{"compound": "Cd₂BaCTe", "space_group": "P3m1", "system": "Br replacing Te, 1/6 substitution", "method": "PBE+D3", "remark": "doubtful: the moment doesn't fit the electron count, so bands are partly filled on this k-mesh", "total spin magnetic moment of the cell [μB]": 0.778, "highest spin moment of any atom [μB]": 0.124}